When gaseous C5F12 (name: perfluoropentane) is calculated with ωB97M-V//ωB97X-D3(BJ), the carbon 2p character of the attached electron's orbital in the greatly elongated anion is 51 %, the fluorine 2p character of the attached electron's orbital in the greatly elongated anion is 38 %, the share of the extra electron's orbital in the much stretched anion that lies outside the free atoms' occupied shells is 5 % and the root-mean-square radius of the extra electron's orbital in the much stretched anion is 1.6 Å.